{"formula": "cubic Mg2Zn", "sg": "No. 225", "xc": "DFT (r2SCAN)", "density [g/cm³]": 2.86, "energy above competing phases [meV/atom]": 140, "cohesive energy [eV/atom]": 1.57, "states at Fermi level [per eV per atom]": 0.45}
{"formula": "orthorhombic Sm2Rh2Cu", "sg": "No. 71", "xc": "r2SCAN+rVV10", "density [g/cm³]": 9.59, "energy above competing phases [meV/atom]": -2, "states at Fermi level [per eV per atom]": 0.55}
{"formula": "olivine-type Ca2SnS4", "observed": "density 2.9256 g/cm³ (orthorhombic, calculated from X-ray cell)", "xc": "DFT (r2SCAN)", "density [g/cm³]": 2.89, "energy above competing phases [meV/atom]": 1, "cohesive energy [eV/atom]": 4.36}
{"formula": "monoclinic Tb2FeSi2", "sg": "No. 12", "xc": "r2SCAN+rVV10", "density [g/cm³]": 7.38, "energy above competing phases [meV/atom]": 30, "states at Fermi level [per eV per atom]": 0.45}
{"formula": "monoclinic Y3Cu7Si4", "sg": "No. 12", "xc": "DFT (r2SCAN)", "density [g/cm³]": 6.29, "energy above competing phases [meV/atom]": 42, "cohesive energy [eV/atom]": 4.67, "states at Fermi level [per eV per atom]": 0.29}
{"formula": "monoclinic La2ZnIrO6", "sg": "No. 14", "xc": "DFT (r2SCAN)", "density [g/cm³]": 8.32, "energy above competing phases [meV/atom]": 12, "cohesive energy [eV/atom]": 5.81}
{"formula": "monoclinic IrV3O9", "sg": "No. 15", "xc": "DFT (r2SCAN)", "density [g/cm³]": 4.07, "energy above competing phases [meV/atom]": 4, "cohesive energy [eV/atom]": 5.76}
{"formula": "cubic NbCo4Ga3", "sg": "No. 229", "xc": "DFT (r2SCAN)", "density [g/cm³]": 8.89, "energy above competing phases [meV/atom]": 80, "cohesive energy [eV/atom]": 4.42, "states at Fermi level [per eV per atom]": 0.35}